{"compound": "Ga3AlN4", "space_group": "Amm2", "system": "+2% uniaxial strain along [010]", "method": "DFT-r2SCAN", "m_e* [m0]": 0.20}
{"compound": "dolomite-type CaB2SnO6", "system": "(10-10) in-plane biaxial strain of -1%", "method": "DFT-PBE", "m_e* [m0]": 0.71}
{"compound": "trigonal As1 Ga2 P1", "space_group": "P3m1", "system": "(0001) in-plane biaxial strain of +1.5%", "method": "DFT-r2SCAN", "m_e* [m0]": 0.16}
{"compound": "trigonal Al2 O6 Si1 Zn1", "space_group": "P-3m1", "method": "PBE+D3(BJ)", "m_e* [m0]": 0.43}
{"compound": "monoclinic Ba2 F12 Ge1 Si1", "space_group": "C2/m", "method": "DFT-PBEsol", "m_e* [m0]": 0.90}
{"compound": "tetragonal Ge1 Li2 O6 W1", "space_group": "P4/m", "method": "DFT-PBEsol", "m_e* [m0]": 0.38}
{"compound": "tetragonal As1 O8 Si2 Ta1", "space_group": "I-4m2", "method": "DFT-PBE", "m_e* [m0]": 0.85}
{"compound": "tetragonal sodium perrhenate (NaReO4)", "space_group": "I4_1/a", "system": "+3.6% equibiaxial strain in (001), other strain components zero", "method": "r²SCAN+rVV10", "m_e* [m0]": 3.71}
{"compound": "cubic B3 Ga1 P4", "space_group": "P-43m", "method": "PBE+D3(BJ)", "remark": "doubtful: the gap is so narrow that the bands may be inverted", "m_e* [m0]": 0.23}
{"compound": "monoclinic Al2 Lu1 O6 Y1", "space_group": "P2_1/c", "method": "DFT-r2SCAN", "m_e* [m0]": 0.42}
{"compound": "monoclinic B5 Ga1 N3 Sb3", "space_group": "C2", "system": "at a pressure of 1.5 GPa", "method": "PBE+D3(BJ)", "m_e* [m0]": 0.50}
{"compound": "monoclinic O6 Pb2 Sn1 Ti1", "space_group": "Pm", "method": "WC", "m_e* [m0]": 0.57}